First-principles data

## amorphous SiO2 with 4.1 OH/nm², reaction [C2H3O2]* + Ru(acac)3 → acac* + [C2H3O2]Ru(acac)2 (Ru(acac)3 = tris(acetylacetonato)ruthenium) at a full inhibitor layer of acetic acid (bound by AcOH + OH* → C2H3O2* + H2O; 3.4 per nm²), 1.45 nm² cell
rev-vdW-DF2//r2SCAN+rVV10 results
remark: not checked against measurements; crowded by its periodic images; from a constrained structure, not a true saddle; one patch of a glass that a learned potential made; the slab has a lower form
activation barrier (from the adsorbed state): 2.45 eV

## bare (100)-oriented Si surface reconstructed into a p(2×2) pattern of tilted dimers, reaction Si3H8 → SiH(SiH3)2* + H*, 1.18 nm² cell
HSE06-D3(BJ)//r2SCAN+rVV10 results
remark: r2SCAN+rVV10 missed its lab check on barriers; a lower path may exist; an unconfirmed saddle; the saddle may be that of another motion
activation barrier (from the adsorbed state): 0.09 eV
transition-state energy (relative to the separated reactants): -0.96 eV